Simulation summary

[LAK on r2SCAN geometries] InGaZnO4 in the amorphous state, O atom (bonded to 2 In and 1 Ga; 1.93 Å from the defect) at interstitial H (charge -1; as a hydroxyl; nearest metals In at 2.6 Å, Zn at 2.6 Å, Ga at 2.7 Å, Ga at 2.8 Å and In at 3.0 Å) (remark: such values missed their lab check; a learned potential made the glass; metals trap two of the electrons, and in HSE06 such forms are almost never as stable as charge +1; includes a lasting rearrangement of the glass; the sign means little, as η is near 1): ¹⁷O C_Q = -3.67 MHz
[r2SCAN+rVV10] polar orthorhombic (Pca21) Hf0.5Zr0.5O2 with Ge on 6.25% of the cation sites, stress-free, one quasi-random Hf15Zr15Ge2O64 cell, uniform polarization reversal with oxygen crossing the cation planes, through Pbcm: average displacement of the anions with respect to the cations = 0.788 Å, effective charge per anion over the polarization reversal path = -2.04 e
[ωB97X-D3(BJ)] bimolecular gas-phase abstraction step OH + Zn(C2H5)2 → H2O + Zn(C2H4)(C2H5): internuclear separation of the reacting C–H bond in the first reactant = 1.10 Å, Mayer bond order (MBO) of the reactive C–H bond in the first reactant = 0.98, Hirshfeld charge q_Zn in reactant 1 = 0.48 e, Hirshfeld charge of the reaction-site C atom in the first reactant = -0.14 e
[r2SCAN ΔSCF] cassiterite (tin dioxide), indium substitutional on tin paired with a fluorine substitutional on oxygen, charge 0, atom: F with 2 Sn at 2.15 to 2.16 Å, 1 In at 2.29 Å and 1 O at 2.67 Å, part of the defect (remark: such values missed their lab check, which had only other elements): F 1s core-level binding energy shift relative to substitutional F on the O site in charge state +1 = -0.57 eV, F 1s BE shift due to initial-state effects, relative to the F-on-O defect at q = +1 = -0.64 eV, final-state contribution to the F 1s core-level shift relative to F on the O site in charge state +1 = 0.07 eV
[r2SCAN-D4//ωB97X-D3(BJ)] the gas-phase dissociation Co(NH2)(chd) → Co(NH2) + chd, chd: 1,3-cyclohexadiene (remark: not checked against measurements; a ground state's spin is unsure): bond dissociation energy D_0 = 2.27 eV
[HSE06 hybrid DFT] SrNi4Sn2 [I4/mcm], r2SCAN structure: areal ballistic conductance for transport normal to the (001) plane = 0.615 ×10¹⁵ S/m², areal ballistic conductance for transport normal to the (100) plane = 0.413 ×10¹⁵ S/m², areal ballistic conductance for transport normal to the (110) plane = 0.409 ×10¹⁵ S/m², areal ballistic conductance for transport normal to the (101) plane = 0.568 ×10¹⁵ S/m², areal ballistic conductance for transport normal to the (111) plane = 0.524 ×10¹⁵ S/m²
[a collision-limit estimate on ωB97M-V//PBE0-D3(BJ)] gas-phase reaction ZnHBr → ZnBr + H (remark: not checked against measurements): upper-limit estimate of log10(k∞ / s⁻¹) at T = 200 °C = -20.0, upper-limit estimate of log10(k∞ / s⁻¹) at T = 300 °C = -13.6, upper-limit estimate of log10(k∞ / s⁻¹) at T = 400 °C = -9.2
[one-shot HSE06 on r2SCAN+rVV10 orbitals and geometries] free-standing HfO2 slab (parent phase: polar orthorhombic Pca21, orientation: (011), cation layers: 8), c-axis polarization, substitution of 2 F for one O on both sides of the slab (1 per side, cell area 37 Å²) (remark: not checked against measurements; includes the effect of the field from its faces' net charge; it may have no barrier to the lower form; only metastable): excess energy normalised to surface area, averaged over both sides, taking the crystal and free HF and H2O at 0 K as zero = 0.472 J/m^2, total energy referenced to the monoclinic (P21/c) bulk crystal and isolated HF and H2O at T = 0 K = 208.6 meV per cation
[RPBE//rev-vdW-DF2] cyclo[CH(SiI)CHCHCHCH]* → Cp(ads) + SiI* on the Si-terminated (111) surface of NiSi2: forward activation barrier from the adsorbed reactant = 0.28 eV
[r2SCAN meta-GGA] 2H-tungsten diselenide [P6_3/mmc, #194], selenium vacancy defect paired with a phosphorus substitutional on selenium, 2H, expt. lattice, -1 charge state (remark: such values missed their lab check, which had only other elements): initial-state shift in Se 3d core-electron binding energy (ΔCEBE) from its perfect-crystal value, for a single atom 5.5 Å from the defect center = -0.38 eV
[ωB97M(2)//PBE0-D3(BJ)] gas-phase reaction Zn(iPr-amd)(C2H5) → Zn(iPr-amd) + C2H5, iPr-amd: N,N'-diisopropylacetamidinate (remark: not checked against measurements): molar enthalpy of reaction at 298 K = 289.4 kJ mol⁻¹
[ωB97X-D3(BJ)] gaseous Nb(SiH3)F4⁻, doublet, anion of: tetrafluoro(silyl)niobium: ZPE = 0.863 eV
[RPBE//rev-vdW-DF2] formation of Ir(CH3C(O)CC(CH3)O)(acac)* and H* from Ir(acac)2* on Ir(211), acac: acetylacetonate: forward activation barrier from the adsorbed reactant = 1.01 eV
[r2SCAN meta-GGA] monoclinic (P21/c) HfO2 with Ce on 12.5% of the cation sites, with the dopants filling adjacent cation planes in turn, normal to the polar phase's c axis, stress-free, Hf28Ce4O64 cell (remark: not checked against measurements): total energy relative to the ferroelectric orthorhombic phase (Pca21) = -31.4 meV per formula unit
[HISS] an O vacancy in amorphous In-Ga-Zn oxide (In:Ga:Zn = 4:2:3), 168-atom sample no. 6 (remark: a learned potential made the glass; not checked against measurements; corrected for the glass's own relaxation): macroscopic migration barrier, highest saddle on the easiest long-range path minus deepest-site energy, q = +2 = 1.20 eV
[r2SCAN+rVV10] β-Si3N4(0001) with 6.0 OH and 6.0 NH per nm², MoCl5 adsorbed on a full inhibitor layer of (dimethylamino)trimethylsilane (bound by SiMe3(NMe2) + H* → SiC3H9* + C2H7N; 2.0 per nm²), less one molecule per cell,, 1.50 nm² cell (remark: not checked against measurements; the slab has a lower form): ΔE_ads for the molecularly adsorbed state (negative = stable) = -1.37 eV
[r2SCAN meta-GGA] Co occupying an interfacial Si site in the coincidence-matched Si-terminated CoSi2(111)/β-Si3N4(0001) heterostructure, lowest-energy site, 1 antisite per 0.49 nm², 4:1 surface-cell coincidence, twist 0°, Si3N4 strain -1.2% and -1.2% (remark: an idealized interface, with no sites tried inside the Si3N4): shortest Co-Si bond length at the antisite atom = 2.34 Å, shortest Co-Co bond length at the antisite atom = 2.61 Å, net Bader charge of the antisite Co = -0.21 e, Hirshfeld spin moment of the Co antisite atom = 0.00 μB, atomic volume of the Co antisite from Voronoi tessellation = 11.0 Å3
[transition-state theory on HSE06-D3(BJ)//r2SCAN+rVV10] Cu2O(100) with 5.6 bridging OH/nm² (model of native copper oxide), tricarbonyl(trimethylenemethane)ruthenium adsorbed on a full inhibitor layer of ethanol (bound by EtOH + OH* → C2H5O* + H2O; 5.6 per nm²), less one molecule per cell,, 1.43 nm² periodic slab model (remark: not checked against measurements; with estimated vibrations): Arrhenius desorption activation energy of the intact molecule at 250 °C = 0.57 eV, log10 of the molecular desorption rate constant in s⁻¹ at 150 °C = 10.8, log10 of the molecular desorption rate constant in s⁻¹ at 250 °C = 12.1, log10 of the molecular desorption rate constant in s⁻¹ at 350 °C = 13.0
[r2SCAN+rVV10] α-cristobalite SiO2(101) with 4.9 single silanols per nm², band of the torsion of OH bonded to Si (one mode per cell) at the reacting site before the step O-HfCl3* + N2H4 → O-HfCl2(NHNH2)* + HCl (earlier: HfCl4 binds at O-H and loses Cl as HCl), 1.6 nm² cell (remark: not checked against measurements): infrared band strength per cell for out-of-plane polarisation = 3.4 km/mol
[HSE06 hybrid DFT] corundum (alumina), interstitial hydrogen atom paired with a carbon substitutional on oxygen, charge 0, spin 1/2, about C1 symmetry, nucleus: O with 4 Al at 1.86 to 1.99 Å, 2.81 Å from the atom with the most spin: ¹⁷O Fermi contact term = -16.6 MHz, axial component of the ¹⁷O hyperfine tensor, (A∥ − A_iso)/2 = -5.69 MHz, ¹⁷O quadrupole coupling constant = 2.39 MHz, EFG asymmetry parameter η = 0.41, ∫(ρ↑ − ρ↓) dV over the atom's Voronoi cell = 0.034 electrons, s-orbital spin population in the atom's PAW sphere = 0.002 electrons
[r2SCAN+rVV10] short-circuited NbN(111)/Al0.67Sc0.33N(0001)/NbN(111) capacitor with a wurtzite film and N-terminated electrodes, t = 8 cation layers, ordered zigzag chains of minority cations, NbN (B1) strained to film, monodomain, abrupt interfaces, layers numbered along +P (remark: not checked against measurements; the electrode is strained by up to 5.0%; an electrode reconstructed): LDOS at EF (cation plane 1) = 0.0036 per eV per cation, LDOS at EF (cation plane 2) = 0.00027 per eV per cation, LDOS at EF (cation plane 3) = 2.8e-05 per eV per cation, LDOS at EF (cation plane 4) = 6.3e-06 per eV per cation, LDOS at EF (cation plane 5) = 2.3e-05 per eV per cation, LDOS at EF (cation plane 6) = 0.00015 per eV per cation
[B2GP-PLYP-D3(BJ)//ωB97X-D3(BJ)] TeS⁺ formation from gas-phase TeS2 (e⁻ + TeS2 → TeS⁺ + S + 2e⁻) (remark: not checked against measurements): 0 K thermochemical threshold energy = 11.13 eV
[r2SCAN (VASP)] cubic silicon [Fd-3m, #227], Cu interstitial at the (111) coherent twin boundary, charge state +1 (remark: not checked against measurements): segregation energy at the lowest-energy site in the fault (negative = bound) = -0.026 eV
[r2SCAN meta-GGA] TiN [Fm-3m], Cl trapped at a vacancy of Ti, Cl next to 6 N and 4 Ti, including the vacancy's formation, Cl taken from HCl with release of H2, removed Ti referred to the pure element (remark: not checked against measurements): heat of solution without zero-point correction = 9.81 eV, ZPE-corrected solution energy = 9.83 eV